Task: estimate the LAK result for C1 P1 Sb2 Ta4 (No. 164).
Answer: density of states within about 0.2 eV of the Fermi level 0.450 states/eV per atom

Task: estimate the DFT (r2SCAN) result for Sn5GeSi3C (Cm) (-4.5% biaxial strain in the (001) plane, other dimensions held).
Answer: density of states within about 0.2 eV of the Fermi level 0.051 states/eV per atom, energy relative to the unstrained cell 56.02 meV/atom and mean in-plane stress, positive in tension -8.831 GPa

Task: estimate the hybrid DFT (HSE06) result for Cu3AsTe4 (I-42m).
Answer: density of states within about 0.2 eV of the Fermi level 0.139 states/eV per atom

Task: estimate the LAK result for Pd4Se (P-421c) (+1.2% uniaxial strain along [001]).
Answer: density of states within about 0.2 eV of the Fermi level 0.461 states/eV per atom

Task: estimate the DFT (PBEsol) result for Sc3S2 (R-3m) (+2.4% uniaxial strain along [0001], other dimensions held).
Answer: density of states within about 0.2 eV of the Fermi level 0.967 states/eV per atom, Drude plasma energy (mean over directions) 2.382 eV, Drude plasma energy (in the basal plane) 2.170 eV, Drude plasma energy (along c) 2.759 eV, resistivity times mean free path, ρλ (mean over directions) 19.66 10⁻¹⁶ Ω m² and resistivity times mean free path, ρλ (in the basal plane) 22.06 10⁻¹⁶ Ω m²

Task: estimate the DFT-LDA result for Ge2 S3 (No. 148) (remark: doubtful: it relaxed to a cell whose proportions differ from the given one's by over 8%).
Answer: density of states within about 0.2 eV of the Fermi level 0.271 states/eV per atom, shear modulus (Hill average) 22.27 GPa, Young's modulus (Hill average) 59.18 GPa, elastic constant C11 99.76 GPa, elastic constant C12 61.88 GPa and elastic constant C13 37.96 GPa
In experiments on Ge2 S3 (amorphous), the shear modulus is 10.46 GPa (glass, listed for glass transition range).

Q: What does HSEsol+SOC give for ordered HfTa$_{0.5}$Nb$_{0.5}$Ge (No. 71)?
A: The density of states within about 0.2 eV of the Fermi level is 0.340 states/eV per atom.

Task: estimate the LDA (VWN) result for A15 V3Ge (Pm-3n).
Answer: density of states within about 0.2 eV of the Fermi level 1.581 states/eV per atom

Task: estimate the DFT (PBEsol) result for TiOs2Sn (Fm-3m).
Answer: density of states within about 0.2 eV of the Fermi level 0.060 states/eV per atom, shear modulus (Hill average) 124.8 GPa, Young's modulus (Hill average) 322.0 GPa, elastic constant C11 408.7 GPa, elastic constant C12 178.9 GPa and elastic constant C44 131.9 GPa

Q: What does SG4 give for Au2 In2 Sb1 Sn1 (No. 160)?
A: The density of states within about 0.2 eV of the Fermi level is 0.328 states/eV per atom.

Task: estimate the vdW-DF-C09 result for F6 K3 Zn1 (No. 2).
Answer: density of states within about 0.2 eV of the Fermi level 1.052 states/eV per atom

Q: What does SCAN+rVV10 give for Rh3 Ru1 (No. 123)?
A: The density of states within about 0.2 eV of the Fermi level is 1.162 states/eV per atom and the mean Fermi velocity is 5.062 10⁵ m/s.